[r2SCAN] MoAg2Br6, neutral antisite Ag on the Mo sublattice in a sheet, 36-atom cell: thickness between the outermost atoms = 3.408 Å, average nearest-neighbor outward relaxation at the defect site = 0.200 Å, maximum host-atom displacement = 0.444 Å
[PBEsol] Al2IrRu3Ta2 in P4mm: stiffness matrix element C33 = 315.9 GPa, stiffness matrix element C44 = 122.9 GPa, ν (Hill average) = 0.345, polycrystalline longitudinal elastic wave velocity vl = 5.263 km/s, S-wave velocity of the polycrystalline material = 2.559 km/s, Debye temperature (elastic) = 351.8 K